{"formula": "tetragonal Pb3Hg3S2Se4", "sg": "P4mm", "xc": "SCAN", "remark": "doubtful", "density of states within about 0.4 eV of the Fermi energy [states/eV per atom]": 0.201}
{"formula": "hexagonal HfCd2", "sg": "P6_3/mmc", "xc": "PBEsol", "density of states within about 0.4 eV of the Fermi energy [states/eV per atom]": 0.948}
{"formula": "trigonal B2NAs", "sg": "P3m1", "case": "P = 2 GPa", "xc": "r2SCAN", "density of states within about 0.4 eV of the Fermi energy [states/eV per atom]": 0.149}
{"formula": "trigonal ordered SnS0.25Se1.75", "sg": "P3m1", "xc": "r2SCAN", "remark": "doubtful", "density of states within about 0.4 eV of the Fermi energy [states/eV per atom]": 0.346}
{"formula": "Ti5MoN6", "sg": "C2/m", "xc": "WC", "density of states within about 0.4 eV of the Fermi energy [states/eV per atom]": 0.447}
{"formula": "monoclinic Fe2Ta4S5Se5", "sg": "Cm", "case": "spin-restricted", "xc": "PBE+D3(BJ)", "density of states within about 0.4 eV of the Fermi energy [states/eV per atom]": 0.415, "energy relative to the ferromagnetically initialized state [meV per Fe atom]": 24.38}
{"formula": "orthorhombic ordered Hf0.5Zr0.5As2", "sg": "Pmn2_1", "case": "+3% (100) biaxial strain", "xc": "LDA", "density of states within about 0.4 eV of the Fermi energy [states/eV per atom]": 0.182, "energy relative to the unstrained structure [meV/atom]": 23.47, "mean in-plane normal stress in the tension-positive convention [GPa]": 6.852}
{"formula": "monoclinic W2Mo2GeSi7", "sg": "Pm", "xc": "r2SCAN", "density of states within about 0.4 eV of the Fermi energy [states/eV per atom]": 0.100}
{"formula": "trigonal PdCuSn2", "sg": "P3m1", "xc": "PBE", "density of states within about 0.4 eV of the Fermi energy [states/eV per atom]": 0.390}
{"formula": "Ti2VCN2", "sg": "C2/m", "case": "C2/m order", "xc": "PBEsol", "density of states within about 0.4 eV of the Fermi energy [states/eV per atom]": 0.433, "energy difference ΔE with respect to the Immm ordered configuration [meV/atom]": -2.040}
{"formula": "Ru11Pt", "sg": "Pmm2", "case": "-0.75% uniaxial strain along [100]", "xc": "r2SCAN", "density of states within about 0.4 eV of the Fermi energy [states/eV per atom]": 0.836, "energy relative to the unstrained structure [meV/atom]": 1.140, "stress along the uniaxial loading direction (positive for tension) [GPa]": -3.788}
{"formula": "hexagonal NbMo3S8", "sg": "P-6m2", "case": "uniaxial [0001] strain of +1.5%", "xc": "LDA", "density of states within about 0.4 eV of the Fermi energy [states/eV per atom]": 0.189}
{"formula": "monoclinic HfTi2TaSi8", "sg": "Pm", "case": "P = 8 GPa", "xc": "r2SCAN", "density of states within about 0.4 eV of the Fermi energy [states/eV per atom]": 0.314}
{"formula": "rhombohedral Li2Ni3SbO8", "sg": "R-3m", "xc": "PBEsol", "density of states within about 0.4 eV of the Fermi energy [states/eV per atom]": 0.402, "spin polarization near the Fermi level [%]": 87.47, "largest on-site spin moment [Bohr magnetons]": 0.731}
{"formula": "alpha-Fe2O3", "sg": "R-3c", "case": "spin-restricted", "xc": "WC", "density of states within about 0.4 eV of the Fermi energy [states/eV per atom]": 1.275}
{"formula": "monoclinic ordered MoSe0.5Te1.5", "sg": "Pm", "case": "+2% (001) biaxial strain", "xc": "rev-vdW-DF2", "density of states within about 0.4 eV of the Fermi energy [states/eV per atom]": 0.398, "energy relative to the unstrained structure [meV/atom]": 8.737, "mean in-plane normal stress in the tension-positive convention [GPa]": 2.841}
{"formula": "orthorhombic B4N3Sb", "sg": "Amm2", "xc": "r2SCAN", "density of states within about 0.4 eV of the Fermi energy [states/eV per atom]": 0.103}
{"formula": "RuIrCo", "sg": "P3m1", "case": "at 12 GPa", "xc": "PBE", "density of states within about 0.4 eV of the Fermi energy [states/eV per atom]": 1.154, "largest on-site spin moment [Bohr magnetons]": 1.245}
{"formula": "Al3O4", "sg": "Imma", "case": "at 6 GPa", "xc": "RPBE", "density of states within about 0.4 eV of the Fermi energy [states/eV per atom]": 0.183}
{"formula": "rhombohedral Ru2CoIrSi8", "sg": "R3m", "xc": "PBEsol", "density of states within about 0.4 eV of the Fermi energy [states/eV per atom]": 0.417}
{"formula": "cubic LiAuSb", "sg": "P-43m", "xc": "rev-vdW-DF2", "density of states within about 0.4 eV of the Fermi energy [states/eV per atom]": 0.456, "energy difference ΔE with respect to the F-43m ordered configuration [meV/atom]": 85.19}
{"formula": "hexagonal ZrCo6Ge3Si3", "sg": "P-6m2", "case": "uniaxial [1-100] strain of +0.8%", "xc": "PBEsol", "density of states within about 0.4 eV of the Fermi energy [states/eV per atom]": 0.692, "energy relative to the unstrained structure [meV/atom]": 0.676, "stress along the uniaxial loading direction (positive for tension) [GPa]": 2.385}
{"formula": "orthorhombic Ti2TaCo6Al3", "sg": "Pmm2", "case": "+1.5% (001) biaxial strain", "xc": "PBEsol", "density of states within about 0.4 eV of the Fermi energy [states/eV per atom]": 0.753, "spin polarization near the Fermi level [%]": 0.10, "largest on-site spin moment [Bohr magnetons]": 0.341, "energy relative to the unstrained structure [meV/atom]": 4.411, "mean in-plane normal stress in the tension-positive convention [GPa]": 3.398}
{"formula": "trigonal PbSi3C3Sn", "sg": "P3m1", "case": "+3% strain along [11-20], no Poisson relaxation", "xc": "rev-vdW-DF2", "remark": "doubtful: the cells may differ in a second way, such as a distortion that only some of them made, so their differences needn't come from the stated change", "density of states within about 0.4 eV of the Fermi energy [states/eV per atom]": 0.213, "energy relative to the unstrained structure [meV/atom]": 9.100}